Task: estimate the r²SCAN+rVV10//rev-vdW-DF2 result for an adlayer of Cp on Ru(10-15) (1.69 nm² cell) (remark: not checked against measurements; a forced packing, past saturation).
Answer: ΔEf per adsorbate at 4.7 nm^-2 vs. CH4(g) and H2(g), mean 5.38 eV

Q: What does optB88-vdW//rev-vdW-DF2 give for an adlayer of OH on the Al termination of Al3Ti(110) (periodic surface cell of 1.4 square nanometres) (remark: not checked against measurements; the surface itself rearranges; at best metastable in rev-vdW-DF2; may be far too high, as forms that rebuild the surface were set aside)?
A: The ΔEf per adsorbate at 17.1 nm^-2 vs. H2O(g) and H2(g), mean is -1.41 eV.